Computed values

Task: estimate the PET-OMat-S (machine-learned potential) result for CdAlInS2Te2 [C2, No. 5].
Answer: wavenumber of the lowest-lying optical phonon at the Brillouin zone centre (negative if imaginary) 47.56 cm^-1

Task: estimate the PET-OMat-S (machine-learned potential) result for Lu4ScTl5 [P4/mmm] (remark: doubtful: it relaxed to a cell whose proportions differ from the given one's by over 8%).
Answer: wavenumber of the lowest-lying optical phonon at the Brillouin zone centre (negative if imaginary) 24.86 cm^-1

Task: estimate the PET-MAD-S 1.6 (machine-learned potential) result for Cd2LaPt [Cmcm, No. 63].
Answer: wavenumber of the lowest-lying optical phonon at the Brillouin zone centre (negative if imaginary) 55.71 cm^-1

Task: estimate the PET-OMAD-S (machine-learned potential) result for Pb4Ga4GeS12 [P-42_1c, No. 114].
Answer: wavenumber of the lowest-lying optical phonon at the Brillouin zone centre (negative if imaginary) 27.84 cm^-1

Q: What does AM05 give for wurtzite ZnS [P6_3mc, No. 186]?
A: The wavenumber of the lowest-lying optical phonon at the Brillouin zone centre (negative if imaginary) is 70.57 cm^-1.

Task: estimate the HSE06 result for B1 YN (+1.6% (110) biaxial strain, out-of-plane dimension fixed).
Answer: wavenumber of the lowest-lying optical phonon at the Brillouin zone centre (negative if imaginary) 165.7 cm^-1

Q: What does PET-OMAD-S+D3(BJ) (machine-learned potential) give for XeF4 [I4/m] (at 8 GPa)?
A: The wavenumber of the lowest-lying optical phonon at the Brillouin zone centre (negative if imaginary) is 200.3 cm^-1.

Task: estimate the PBEsol result for RuAgCo2Al4 [I4/mmm, No. 139].
Answer: wavenumber of the lowest-lying optical phonon at the Brillouin zone centre (negative if imaginary) 124.7 cm^-1

Task: estimate the PBEsol result for CdS [P6_3mc, No. 186].
Answer: wavenumber of the lowest-lying optical phonon at the Brillouin zone centre (negative if imaginary) 29.79 cm^-1

Task: estimate the rVV10 result for BiInS3 [R3m, No. 160].
Answer: wavenumber of the lowest-lying optical phonon at the Brillouin zone centre (negative if imaginary) 42.53 cm^-1

Q: What does MACE-MPA-0 (machine-learned potential) give for Ti2AlSi2 [Immm, No. 71]?
A: The wavenumber of the lowest-lying optical phonon at the Brillouin zone centre (negative if imaginary) is 122.3 cm^-1.

Task: estimate the PBEsol result for Ir2Rh4Al3Sn3 [Pmmm, No. 47].
Answer: wavenumber of the lowest-lying optical phonon at the Brillouin zone centre (negative if imaginary) 63.61 cm^-1

Q: What does PET-OMat-S (machine-learned potential) give for Fe3GaGe2 [P6/mmm, No. 191]?
A: The wavenumber of the lowest-lying optical phonon at the Brillouin zone centre (negative if imaginary) is 82.81 cm^-1.

Q: What does PET-OMAD-S (machine-learned potential) give for an isolated sheet of SnS2?
A: The wavenumber of the lowest-lying optical phonon at the Brillouin zone centre (negative if imaginary) is 191.3 cm^-1.

Q: What does MACE-MPA-0 (machine-learned potential) give for Fe5Co4Ni [P4/mmm, No. 123]?
A: The wavenumber of the lowest-lying optical phonon at the Brillouin zone centre (negative if imaginary) is 89.86 cm^-1.

Task: estimate the PBEsol result for CuGePS [R3m, No. 160].
Answer: wavenumber of the lowest-lying optical phonon at the Brillouin zone centre (negative if imaginary) 71.87 cm^-1

Q: What does PET-OMat-S (machine-learned potential) give for Pt2Cu2Ga [R-3m]?
A: The wavenumber of the lowest-lying optical phonon at the Brillouin zone centre (negative if imaginary) is 44.22 cm^-1.

Q: What does PET-OMat-S (machine-learned potential) give for MgZn3Se3Te [Amm2, No. 38]?
A: The wavenumber of the lowest-lying optical phonon at the Brillouin zone centre (negative if imaginary) is 46.66 cm^-1.

Q: What does PET-OMat-S (machine-learned potential) give for Sc5S6 [C2/m]?
A: The wavenumber of the lowest-lying optical phonon at the Brillouin zone centre (negative if imaginary) is 144.8 cm^-1.

Q: What does MACE-MPA-0 (machine-learned potential) give for TiAu2 [P6/mmm, No. 191]?
A: The wavenumber of the lowest-lying optical phonon at the Brillouin zone centre (negative if imaginary) is 18.33 cm^-1.

Q: What does PET-OMat-S (machine-learned potential) give for Co3Ni [I4/mmm, No. 139]?
A: The wavenumber of the lowest-lying optical phonon at the Brillouin zone centre (negative if imaginary) is 154.9 cm^-1.

Task: estimate the PET-OMAD-S (machine-learned potential) result for CaMgPd2Si2 [P-3m1, No. 164].
Answer: wavenumber of the lowest-lying optical phonon at the Brillouin zone centre (negative if imaginary) 99.91 cm^-1

Task: estimate the Stillinger-Weber (force field) result for CdHgSTe [P3m1, No. 156] (+1.5% (11-20) biaxial strain, out-of-plane dimension fixed).
Answer: wavenumber of the lowest-lying optical phonon at the Brillouin zone centre (negative if imaginary) 59.49 cm^-1

Task: estimate the vdW-DF-C09 result for ZnNbF6 [Fm-3m, No. 225].
Answer: wavenumber of the lowest-lying optical phonon at the Brillouin zone centre (negative if imaginary) -65.33 cm^-1